Relaxed structures from a DFT study of interstitial H near the interface of Al2SiO5 on GaN(0001)

They can include metastable forms and reference structures, such as a clean host or a free molecule. Learned potentials proposed many of the starting structures, and made any amorphous part.

A periodic cell (Al30Ga75H5N75O76Si15, charge +1), relaxed in HSE06:
276
Lattice="11.4785 0 0 -0.4415 11.47 0 0.5053 -0.5656 23.5528" pbc="T T T"
N 3.59 0.915 0.033
N 0.991 10.123 0.048
N 0.473 1.651 0.071
N 2.698 3.95 0.09
N 8.075 5.535 0.081
N 10.278 7.829 0.064
N 7.234 8.591 0.063
N 9.379 10.856 0.091
Ga 8.456 0.694 0.534
Ga 5.387 1.485 0.492
Ga 3.634 7.52 0.545
Ga 7.57 3.727 0.575
Ga 4.515 4.498 0.57
Ga 1.413 5.282 0.624
Ga 9.873 5.992 0.616
Ga 6.694 6.809 0.635
Ga 5.844 9.816 0.577
Ga 2.812 10.547 0.602
Ga 2.249 2.182 0.698
Ga 10.704 2.99 0.679
Ga 0.579 8.318 0.658
Ga 8.938 9.064 0.734
Ga -0.333 11.366 0.728
N 8.468 0.676 2.502
N 5.397 1.44 2.475
N 7.596 3.732 2.531
N 4.512 4.487 2.544
N 3.614 7.552 2.536
N 5.844 9.874 2.536
N 2.292 2.185 2.62
N 10.693 2.972 2.612
N 1.424 5.287 2.576
N 9.825 6.029 2.573
N 6.721 6.801 2.588
N 0.559 8.325 2.59
N 8.946 9.091 2.647
N 2.755 10.611 2.561
N -0.347 11.371 2.643
Ga 6.709 0.18 3.179
Ga 3.645 0.918 3.199
Ga 8.91 2.46 3.186
Ga 5.83 3.221 3.17
Ga 2.751 3.992 3.192
Ga 11.143 4.763 3.224
Ga 8.046 5.52 3.19
Ga 4.943 6.278 3.172
Ga 1.881 7.054 3.233
Ga 10.273 7.807 3.236
Ga 7.154 8.586 3.211
Ga 4.076 9.332 3.181
Ga 1.002 10.106 3.241
Ga 9.351 10.886 3.238
Ga 0.531 1.691 3.261
N 6.716 0.181 5.139
N 8.921 2.462 5.141
N 5.831 3.228 5.127
N 8.047 5.524 5.147
N 4.944 6.288 5.131
N 4.069 9.35 5.145
N 3.63 0.929 5.159
N 0.536 1.692 5.205
N 2.742 3.989 5.153
N 11.142 4.759 5.168
N 1.867 7.061 5.18
N 10.266 7.827 5.183
N 7.154 8.594 5.163
N 0.986 10.119 5.189
N 9.363 10.889 5.182
Ga 11.572 -0.092 5.835
Ga 8.478 0.689 5.798
Ga 5.389 1.454 5.781
Ga 2.31 2.209 5.809
Ga 10.685 2.976 5.79
Ga 7.595 3.737 5.768
Ga 4.508 4.51 5.77
Ga 1.431 5.271 5.793
Ga 9.816 6.037 5.781
Ga 6.705 6.799 5.766
Ga 3.642 7.567 5.795
Ga 0.553 8.341 5.828
Ga 8.922 9.097 5.798
Ga 5.825 9.866 5.791
Ga 2.753 10.617 5.82
N 5.376 1.466 7.73
N 10.692 2.981 7.745
N 7.596 3.739 7.723
N 4.5 4.516 7.725
N 1.432 5.28 7.743
N 9.827 6.045 7.726
N 6.7 6.803 7.717
N 3.642 7.57 7.744
N 5.818 9.874 7.747
N 11.562 -0.091 7.805
N 8.488 0.693 7.751
N 2.298 2.209 7.783
N 0.563 8.364 7.785
N 8.925 9.099 7.753
N 2.742 10.62 7.788
Ga 6.706 0.2 8.347
Ga 8.046 5.542 8.304
Ga 3.634 0.929 8.403
Ga 0.518 1.702 8.393
Ga 8.929 2.482 8.37
Ga 5.817 3.252 8.358
Ga 2.749 4.011 8.382
Ga 11.148 4.766 8.353
Ga 4.942 6.287 8.394
Ga 1.886 7.065 8.383
Ga 10.269 7.832 8.365
Ga 7.148 8.585 8.356
Ga 4.063 9.335 8.429
Ga 9.34 10.873 8.421
Ga 0.986 10.143 8.472
N 8.068 5.561 10.232
N 6.696 0.236 10.278
N 8.941 2.506 10.338
N 5.81 3.272 10.31
N 11.163 4.766 10.309
N 1.893 7.066 10.317
N 10.301 7.829 10.309
N 7.134 8.58 10.295
N 3.627 0.931 10.376
N 0.495 1.702 10.374
N 2.735 4.015 10.354
N 4.939 6.268 10.356
N 4.058 9.315 10.391
N 9.295 10.874 10.408
N 0.97 10.184 10.499
Ga 7.591 3.812 10.845
Ga 9.824 6.053 10.843
Ga 8.424 0.734 10.946
Ga 5.388 1.479 10.934
Ga 2.284 2.22 10.872
Ga 1.431 5.313 10.943
Ga 6.715 6.792 10.887
Ga 0.58 8.331 10.942
Ga 5.838 9.89 10.895
Ga 11.469 -0.057 11.035
Ga 10.691 3.022 10.968
Ga 4.495 4.518 11.027
Ga 8.896 9.03 11
Ga 3.637 7.53 11.101
Ga 2.808 10.615 11.116
H 8.988 8.704 12.496
O 6.022 10.306 12.619
O 7.552 3.866 12.696
O 9.793 5.69 12.692
O 6.872 6.462 12.683
O 8.309 1.125 12.83
O 5.427 1.829 12.807
O 2.226 2.12 12.752
O 1.194 5.472 12.847
O 0.989 8.194 12.754
O 11.036 0.411 12.925
O 11.107 3.176 12.899
O 4.16 4.182 12.902
O 3.579 7.098 12.884
O 3.306 10.601 12.894
Al 7.074 2.31 13.401
Al 0.623 1.791 13.471
Al 11.147 4.864 13.466
Al 8.196 5.459 13.498
Al 3.854 2.273 13.61
Al 2.16 6.68 13.767
Al 9.444 0.232 13.86
O 8.148 10.154 14.047
Si 6.452 10.095 14.112
Si 0.567 8.829 14.178
Al 6.381 7.079 14.29
Si 4.298 4.8 14.421
O 10.508 8.908 14.446
O 1.342 10.215 14.439
Si 2.849 10.868 14.396
O 8.151 7.08 14.637
O 3.325 0.981 14.708
O 5.976 8.676 14.682
O 5.58 5.63 14.821
O 8.758 4.512 14.876
Al 8.86 8.674 14.865
O 7.122 2.422 15.072
O 4.125 3.29 15.123
O 2.97 5.535 15.081
O 1.169 7.55 15.072
O 6.49 -0.249 15.162
O 0.585 1.589 15.188
O 11.21 5.268 15.243
H 10.696 1.296 15.357
O 9.729 0.948 15.503
O 3.57 10.346 15.828
Si 9.784 4.792 16.007
Al 0.132 6.763 16.426
O 8.713 9.379 16.406
Al 1.154 0.852 16.627
Si 6.644 2.44 16.555
Al 5.645 -0.348 16.658
Al 3.644 2.414 16.72
O 5.282 1.528 16.797
O 10.158 3.39 16.806
O 1.801 3.469 16.847
Al 2.816 5.052 16.928
O 0.827 10.601 16.887
O 9.731 6.128 16.953
Al 9.463 1.529 17.233
O 6.588 3.878 17.223
O 2.74 1.001 17.355
O 1.485 6.156 17.411
O 11.207 8.167 17.378
Al 2.701 10.64 17.403
O 7.689 1.545 17.495
Al 0.292 3.27 17.659
O 3.908 6.598 17.684
O 3.993 3.883 17.75
O 6.739 6.762 17.754
Si 8.19 9.736 17.835
O 6.576 10.141 17.779
O 11.364 1.415 17.871
Si 0.436 9.432 17.965
Al 8.459 6.718 18.238
O 2.062 9.048 18.189
O 4.256 10.805 18.208
O 9.382 -0.22 18.271
Si 5.338 6.883 18.52
Al 2.431 7.306 18.456
Al 5.55 4.071 18.602
O 8.496 8.445 18.77
O 9.218 2.493 19.137
O 11.359 4.096 19.114
O 8.864 5.258 19.235
O 4.981 8.293 19.248
Al 5.466 10.036 19.217
O 11.268 10.206 19.187
Al 10.787 0.162 19.272
Al 7.553 1.716 19.385
O 5.377 5.575 19.549
O 6.219 2.814 19.64
Si 9.795 4.021 19.576
O 7.096 0.092 20.013
O 2.059 6.94 20.055
O 10.693 0.904 20.92
O 5.353 9.999 21.074
O 10.134 3.702 21.196
O 1.732 -0.399 21.308
O 7.768 2.062 21.268
O 1.44 2.551 21.309
O 2.316 4.719 21.319
O 9.375 7.293 21.301
O 8.036 9.822 21.344
O 4.637 2.674 21.407
O 6.344 7.493 21.358
O 2.922 9.02 21.376
Si 6.276 2.961 21.494
O 6.725 4.502 21.495
Al 5.669 5.871 21.517
O 0.239 5.987 21.459
Si 2.427 6.346 21.5
O 4.053 6.67 21.503
O 0.233 8.617 21.459
Si 6.755 10.766 21.49
Al 0.464 4.21 21.569
Al 4.604 8.427 21.558
Al 9.483 2.095 21.66
Al 7.922 8.116 21.726
Al 0.857 0.981 21.774
Al 3.063 3.208 21.798
Si 1.513 9.567 21.828
Si 10.861 7.29 21.858
H 4.039 0.344 22.567
H 8.521 4.979 22.616
H 9.882 10.213 22.627
N 7.184 -0.353 23.252
N 6.339 2.674 23.39
N 2.308 6.511 23.366
N 9.471 1.909 23.5
N 11.68 4.147 23.506
N 5.473 5.704 23.532
N 4.626 8.729 23.509

A periodic cell (Al30Ga75H5N75O76Si15, net moment 1 μB), relaxed in HSE06:
276
Lattice="11.4785 0 0 -0.4415 11.47 0 0.5053 -0.5656 23.5528" pbc="T T T"
N 3.584 0.918 0.032
N 0.983 10.126 0.049
N 0.468 1.657 0.072
N 2.69 3.956 0.086
N 8.067 5.537 0.083
N 10.272 7.83 0.062
N 7.228 8.597 0.051
N 9.372 10.861 0.087
Ga 8.447 0.696 0.534
Ga 5.379 1.491 0.499
Ga 3.627 7.523 0.541
Ga 7.56 3.731 0.583
Ga 4.506 4.504 0.574
Ga 1.397 5.281 0.611
Ga 9.87 5.988 0.604
Ga 6.691 6.816 0.63
Ga 5.838 9.818 0.572
Ga 2.808 10.548 0.596
Ga 2.244 2.186 0.693
Ga 10.695 2.998 0.671
Ga 0.573 8.319 0.654
Ga 8.93 9.066 0.725
Ga -0.339 11.371 0.725
N 8.469 0.672 2.501
N 5.401 1.439 2.477
N 7.595 3.73 2.536
N 4.514 4.484 2.546
N 3.617 7.546 2.53
N 5.848 9.87 2.531
N 2.295 2.182 2.613
N 10.693 2.97 2.606
N 1.422 5.28 2.566
N 9.826 6.022 2.563
N 6.725 6.799 2.585
N 0.562 8.318 2.584
N 8.947 9.087 2.638
N 2.76 10.607 2.555
N -0.346 11.368 2.638
Ga 6.712 0.175 3.181
Ga 3.65 0.916 3.193
Ga 8.912 2.456 3.185
Ga 5.831 3.217 3.177
Ga 2.752 3.989 3.189
Ga 11.144 4.759 3.221
Ga 8.048 5.517 3.191
Ga 4.948 6.274 3.172
Ga 1.885 7.044 3.223
Ga 10.273 7.8 3.225
Ga 7.157 8.582 3.21
Ga 4.082 9.325 3.174
Ga 1.006 10.101 3.232
Ga 9.353 10.882 3.233
Ga 0.534 1.689 3.256
N 6.727 0.172 5.138
N 3.646 0.924 5.146
N 8.93 2.452 5.137
N 5.841 3.217 5.133
N 2.753 3.978 5.146
N 8.056 5.513 5.146
N 4.957 6.276 5.129
N 4.089 9.334 5.133
N 0.547 1.686 5.196
N 11.15 4.749 5.162
N 1.882 7.042 5.165
N 10.271 7.813 5.167
N 7.167 8.583 5.16
N 1.001 10.105 5.176
N 9.371 10.879 5.172
Ga 11.584 -0.103 5.822
Ga 8.491 0.679 5.802
Ga 5.402 1.442 5.791
Ga 2.324 2.197 5.805
Ga 10.693 2.966 5.791
Ga 7.606 3.726 5.776
Ga 4.518 4.499 5.775
Ga 1.442 5.255 5.793
Ga 9.825 6.026 5.783
Ga 6.717 6.79 5.77
Ga 3.653 7.554 5.79
Ga 0.563 8.317 5.803
Ga 8.936 9.088 5.797
Ga 5.841 9.856 5.794
Ga 2.777 10.608 5.796
N 8.511 0.68 7.748
N 5.4 1.448 7.741
N 10.701 2.966 7.739
N 7.613 3.724 7.73
N 4.515 4.5 7.728
N 1.448 5.252 7.739
N 9.841 6.028 7.725
N 6.718 6.791 7.72
N 3.66 7.551 7.735
N 0.578 8.316 7.742
N 8.95 9.089 7.747
N 5.849 9.862 7.747
N 2.79 10.607 7.745
N 11.59 -0.113 7.777
N 2.324 2.189 7.769
Ga 8.061 5.527 8.313
Ga 6.739 0.186 8.368
Ga 3.651 0.907 8.41
Ga 0.539 1.683 8.377
Ga 8.945 2.461 8.388
Ga 5.834 3.238 8.368
Ga 2.765 3.986 8.394
Ga 11.163 4.747 8.359
Ga 4.96 6.271 8.4
Ga 1.904 7.037 8.377
Ga 10.287 7.818 8.362
Ga 7.177 8.574 8.364
Ga 4.091 9.316 8.419
Ga 1.033 10.096 8.392
Ga 9.372 10.866 8.432
N 8.082 5.545 10.24
N 6.74 0.223 10.301
N 0.517 1.691 10.332
N 5.828 3.257 10.316
N 11.174 4.75 10.315
N 1.919 7.019 10.31
N 10.319 7.812 10.305
N 7.176 8.566 10.3
N 1.087 10.075 10.336
N 3.645 0.904 10.389
N 8.955 2.486 10.36
N 2.755 3.984 10.362
N 4.963 6.247 10.36
N 4.111 9.282 10.371
N 9.352 10.876 10.405
Ga 9.838 6.042 10.85
Ga 5.409 1.458 10.939
Ga 2.282 2.186 10.9
Ga 7.608 3.796 10.86
Ga 6.736 6.785 10.895
Ga 0.613 8.302 10.908
Ga 5.874 9.87 10.898
Ga 11.632 -0.149 11.011
Ga 8.478 0.707 11.013
Ga 10.717 2.991 10.96
Ga 4.509 4.498 11.04
Ga 1.448 5.279 10.956
Ga 8.943 9.046 11.013
Ga 3.656 7.51 11.095
Ga 2.834 10.562 11.088
H 8.983 8.743 12.515
O 6.004 10.274 12.628
O 7.543 3.879 12.711
O 9.781 5.707 12.705
O 6.86 6.463 12.696
O 0.956 8.161 12.739
O 5.411 1.843 12.798
O 2.185 2.185 12.774
O 8.284 1.135 12.9
O 11.065 3.178 12.899
O 4.159 4.183 12.92
O 1.182 5.451 12.862
O 3.566 7.075 12.876
O 3.263 10.403 12.88
O 10.909 0.446 13.42
Al 7.04 2.332 13.415
Al 11.123 4.867 13.483
Al 8.187 5.468 13.519
Al 0.609 1.901 13.619
Al 3.828 2.275 13.609
H 11.442 -0.325 13.674
Al 2.151 6.67 13.77
Si 6.386 10.062 14.135
O 8.073 10.146 14.139
Al 9.224 0.334 14.203
Si 0.53 8.803 14.155
Al 6.345 7.065 14.304
Si 4.269 4.787 14.447
O 1.25 10.235 14.398
Si 2.814 10.81 14.354
O 10.474 8.889 14.459
O 3.381 0.906 14.597
O 8.112 7.089 14.662
O 5.889 8.648 14.699
O 5.564 5.605 14.839
O 8.765 4.515 14.892
Al 8.824 8.682 14.922
O 7.051 2.427 15.09
O 4.046 3.28 15.141
O 2.959 5.557 15.106
O 1.159 7.562 15.069
O 6.403 -0.26 15.156
O 0.78 1.843 15.294
O 11.195 5.296 15.26
O 9.582 0.906 15.74
O 3.486 10.312 15.825
Si 9.775 4.819 16.037
Al 0.115 6.793 16.433
O 8.703 9.333 16.49
Al 1.021 0.866 16.635
Si 6.604 2.449 16.585
Al 5.576 -0.32 16.66
O 5.221 1.558 16.823
Al 3.559 2.474 16.78
O 10.148 3.473 16.906
O 0.744 10.613 16.871
O 1.822 3.571 17.002
Al 2.819 5.119 16.98
O 9.699 6.174 16.956
O 6.599 3.902 17.232
O 2.661 1.018 17.326
Al 9.427 1.588 17.277
O 1.472 6.225 17.425
O 11.172 8.181 17.398
Al 2.632 10.679 17.381
O 7.626 1.57 17.558
Al 0.287 3.29 17.725
O 3.888 6.643 17.712
O 4.024 3.942 17.765
O 6.71 6.792 17.762
O 6.532 10.152 17.798
Si 8.152 9.754 17.897
O 11.337 1.445 17.964
Si 0.385 9.459 17.971
Al 8.435 6.752 18.246
O 2.016 9.096 18.2
O 4.194 10.82 18.203
O 9.312 -0.23 18.395
Si 5.32 6.919 18.544
Al 2.407 7.367 18.471
Al 5.572 4.11 18.611
O 8.434 8.455 18.844
O 9.184 2.517 19.174
O 11.356 4.098 19.215
O 8.849 5.286 19.242
Al 5.416 10.078 19.226
O 11.242 10.227 19.208
Al 10.753 0.18 19.3
O 4.946 8.32 19.286
Al 7.518 1.723 19.401
Si 9.761 4.042 19.603
O 5.38 5.606 19.568
O 6.207 2.85 19.665
O 7.018 0.114 20.031
O 2.049 6.964 20.065
O 10.675 0.92 20.952
O 5.32 10.011 21.095
O 10.076 3.727 21.231
O 1.723 -0.39 21.316
O 7.74 2.051 21.29
O 1.432 2.552 21.299
O 2.308 4.724 21.3
O 9.367 7.306 21.306
O 8.009 9.85 21.347
O 4.623 2.664 21.422
O 6.333 7.503 21.36
O 2.91 9.028 21.38
Si 6.26 2.968 21.504
Al 0.442 4.213 21.509
O 6.715 4.508 21.514
Al 5.662 5.88 21.521
O 0.231 5.997 21.455
Si 2.415 6.349 21.5
O 4.042 6.671 21.509
Al 4.592 8.429 21.544
O 0.219 8.629 21.462
Si 6.72 10.783 21.498
Al 9.457 2.105 21.669
Al 7.912 8.137 21.704
Al 0.845 0.99 21.777
Al 3.049 3.214 21.793
Si 1.502 9.575 21.829
Si 10.853 7.298 21.858
H 4.039 0.351 22.567
H 8.513 4.974 22.618
H 9.876 10.223 22.623
N 7.169 -0.347 23.263
N 6.328 2.681 23.401
N 2.299 6.51 23.363
N 9.457 1.913 23.51
N 11.673 4.147 23.481
N 5.467 5.709 23.536
N 4.618 8.728 23.506

A periodic cell (Al30Ga75H5N75O76Si15, charge -1), relaxed in HSE06:
276
Lattice="11.4785 0 0 -0.4415 11.47 0 0.5053 -0.5656 23.5528" pbc="T T T"
N 3.601 0.952 0.038
N 11.205 4.749 0.01
N 4.957 6.315 0.017
N 7.236 8.593 0.043
N 0.492 1.675 0.089
N 2.721 3.984 0.126
N 8.096 5.558 0.081
N 10.298 7.857 0.109
N 1.002 10.149 0.069
N 9.39 10.876 0.084
Ga 8.468 0.74 0.464
Ga 5.409 1.512 0.469
Ga 7.605 3.731 0.524
Ga 3.635 7.583 0.528
Ga 5.863 9.851 0.537
Ga 4.53 4.538 0.603
Ga 9.883 6.017 0.639
Ga 6.699 6.825 0.629
Ga 2.83 10.584 0.596
Ga 2.261 2.212 0.707
Ga 10.707 3.005 0.668
Ga 1.446 5.323 0.664
Ga 0.595 8.351 0.695
Ga 8.928 9.088 0.721
Ga -0.327 11.393 0.73
N 8.475 0.701 2.47
N 5.405 1.457 2.475
N 7.612 3.748 2.517
N 3.619 7.586 2.547
N 5.851 9.891 2.523
N 2.302 2.205 2.634
N 10.7 2.989 2.614
N 4.52 4.513 2.579
N 1.436 5.308 2.613
N 9.83 6.047 2.595
N 6.728 6.816 2.593
N 0.564 8.348 2.626
N 8.944 9.111 2.644
N 2.762 10.635 2.566
N -0.343 11.39 2.651
Ga 6.72 0.197 3.16
Ga 3.657 0.939 3.202
Ga 8.916 2.474 3.175
Ga 5.846 3.237 3.16
Ga 2.76 4.008 3.21
Ga 11.15 4.775 3.23
Ga 8.045 5.529 3.188
Ga 4.947 6.308 3.177
Ga 1.893 7.078 3.25
Ga 10.27 7.83 3.242
Ga 7.152 8.603 3.203
Ga 4.087 9.358 3.182
Ga 1.01 10.132 3.25
Ga 9.347 10.91 3.222
Ga 0.537 1.711 3.261
N 6.718 0.188 5.135
N 8.926 2.469 5.138
N 5.834 3.234 5.132
N 4.943 6.304 5.147
N 3.632 0.939 5.168
N 0.541 1.705 5.206
N 2.741 3.995 5.17
N 11.144 4.763 5.176
N 8.041 5.531 5.151
N 1.868 7.068 5.198
N 10.258 7.836 5.19
N 7.148 8.603 5.162
N 4.069 9.364 5.155
N 0.987 10.131 5.199
N 9.359 10.9 5.173
Ga 11.568 -0.077 5.83
Ga 8.477 0.698 5.798
Ga 5.392 1.458 5.787
Ga 2.311 2.216 5.824
Ga 10.688 2.981 5.803
Ga 7.599 3.74 5.768
Ga 4.507 4.518 5.773
Ga 1.431 5.275 5.811
Ga 9.814 6.036 5.778
Ga 6.705 6.811 5.777
Ga 3.639 7.582 5.808
Ga 0.548 8.347 5.827
Ga 8.913 9.11 5.795
Ga 5.826 9.875 5.799
Ga 2.754 10.629 5.832
N 5.373 1.458 7.744
N 7.599 3.731 7.723
N 4.486 4.517 7.729
N 9.821 6.024 7.716
N 6.696 6.81 7.736
N 8.908 9.105 7.75
N 11.553 -0.08 7.789
N 8.482 0.694 7.75
N 2.298 2.209 7.795
N 10.695 2.972 7.756
N 1.426 5.271 7.76
N 3.628 7.579 7.759
N 0.544 8.352 7.777
N 5.812 9.87 7.762
N 2.732 10.622 7.803
Ga 5.814 3.257 8.346
Ga 8.043 5.533 8.308
Ga 10.241 7.814 8.341
Ga 6.711 0.191 8.364
Ga 3.623 0.931 8.43
Ga 0.524 1.698 8.428
Ga 8.935 2.474 8.392
Ga 2.739 4.003 8.422
Ga 11.143 4.754 8.382
Ga 4.927 6.287 8.396
Ga 1.869 7.058 8.395
Ga 7.142 8.594 8.392
Ga 9.342 10.879 8.422
Ga 4.056 9.341 8.453
Ga 0.956 10.137 8.455
N 8.057 5.541 10.23
N 6.71 0.21 10.295
N 5.803 3.281 10.281
N 11.155 4.737 10.333
N 1.856 7.055 10.328
N 10.24 7.785 10.259
N 3.623 0.919 10.411
N 0.519 1.683 10.393
N 8.953 2.485 10.358
N 2.721 4 10.399
N 4.908 6.271 10.351
N 7.129 8.587 10.355
N 4.043 9.323 10.423
N 0.912 10.155 10.441
N 9.302 10.873 10.389
Ga 7.587 3.787 10.843
Ga 5.41 1.481 10.899
Ga 9.815 6.018 10.873
Ga 6.697 6.772 10.868
Ga 0.503 8.315 10.895
Ga 8.443 0.713 10.975
Ga 2.28 2.205 10.991
Ga 10.715 2.982 11.045
Ga 4.49 4.511 11.037
Ga 1.407 5.303 11.007
Ga 8.924 9.034 10.997
Ga 5.822 9.896 10.98
Ga 11.464 -0.059 11.092
Ga 3.596 7.528 11.099
Ga 2.719 10.591 11.077
H 9.224 8.854 12.503
O 6.776 6.354 12.637
O 5.545 1.876 12.719
O 7.58 3.804 12.683
O 9.769 5.623 12.709
O 0.52 8.019 12.687
O 5.87 10.328 12.725
O 11.018 0.369 12.925
O 8.326 0.999 12.865
O 2.32 2.044 12.872
O 11.167 3.089 12.917
O 4.17 4.143 12.911
O 1.172 5.407 12.91
O 3.495 7.092 12.869
O 2.627 10.364 12.892
Al 7.163 2.253 13.423
Al 11.112 4.761 13.54
Al 8.145 5.407 13.504
Al 4.003 2.254 13.581
Al 0.666 1.687 13.749
Al 2.171 6.587 13.844
Al 9.466 0.068 13.903
O 8.103 9.924 14.103
Al 6.211 6.953 14.226
Si 0.155 8.465 14.166
Si 6.391 9.981 14.19
H 0.166 9.9 14.323
Si 2.581 11.05 14.314
O 4.123 0.758 14.546
Si 4.23 4.701 14.461
O 1.564 0.234 14.611
O 5.832 8.547 14.623
O 7.922 6.895 14.655
O 8.728 4.415 14.811
O 5.526 5.499 14.846
O 10.332 7.865 14.904
O 1.219 7.54 15.03
O 7.063 2.294 15.101
O 4.006 3.208 15.121
O 2.955 5.506 15.104
Al 8.665 8.408 15.065
O 11.151 5.128 15.328
O 6.027 11.026 15.331
O 9.813 0.554 15.49
O 0.485 2.208 15.46
O 3.119 10.217 15.635
Si 9.663 4.669 16.032
Al 5.024 0.006 16.122
Al 0.971 0.703 16.291
Al 11.409 6.794 16.373
Si 6.681 2.424 16.619
O 8.538 9.132 16.568
Al 3.498 2.551 16.84
O 9.899 3.241 16.778
O 0.649 10.485 16.846
O 5.211 1.675 16.854
O 9.579 6.039 16.932
Al 9.471 1.217 17.029
O 1.933 3.556 16.966
Al 2.786 5.137 16.998
O 2.648 0.947 17.059
Al 0.238 3.099 17.171
O 6.692 3.891 17.236
O 1.415 6.243 17.333
Al 2.498 10.564 17.288
O 11.127 8.089 17.542
O 7.752 1.552 17.555
O 3.843 6.626 17.676
O 11.296 1.292 17.762
O 4.082 3.999 17.75
O 6.676 6.752 17.899
O 4.178 10.739 17.855
Si 0.327 9.405 18.032
Si 8.23 9.555 18.062
O 1.978 9.07 18.221
O 6.701 9.901 18.249
O 9.434 -0.374 18.275
Al 8.445 6.609 18.302
Al 2.328 7.333 18.421
Al 5.621 4.136 18.594
Si 5.232 6.874 18.583
O 11.372 4.001 18.703
O 8.661 8.251 18.95
Al 5.228 9.938 19.034
Al 10.806 0.217 19.224
O 8.91 5.166 19.263
O 4.734 8.247 19.326
O 11.297 10.246 19.273
Al 7.625 1.83 19.415
O 9.31 2.434 19.398
Si 9.963 3.982 19.452
O 5.271 5.579 19.612
O 6.257 2.893 19.656
O 2.065 6.945 20.035
O 7.348 0.319 20.203
O 10.771 0.914 20.918
O 5.345 10.093 20.913
O 10.389 3.778 21.099
O 6.315 7.534 21.328
O 1.793 -0.352 21.353
O 7.813 2.342 21.377
O 1.513 2.579 21.371
O 4.681 2.694 21.432
O 2.365 4.75 21.366
O 9.407 7.208 21.387
O 2.906 9.056 21.369
O 8.032 9.779 21.355
Si 6.784 10.776 21.422
Al 9.549 2.192 21.485
Si 6.31 3.054 21.513
O 6.677 4.611 21.543
Al 5.598 5.933 21.539
Si 2.37 6.39 21.511
Al 4.598 8.49 21.466
O 0.218 8.665 21.497
O 0.39 6.063 21.55
O 4.005 6.739 21.562
Al 0.562 4.236 21.667
Al 7.934 8.08 21.672
Al 0.881 1.014 21.778
Al 3.122 3.24 21.828
Si 1.513 9.607 21.846
Si 10.895 7.315 21.91
H 4.04 0.38 22.573
H 8.551 5.028 22.615
H 9.909 10.228 22.619
N 7.189 -0.346 23.227
N 9.517 1.947 23.418
N 6.339 2.723 23.439
N 2.316 6.546 23.421
N 4.638 8.787 23.471
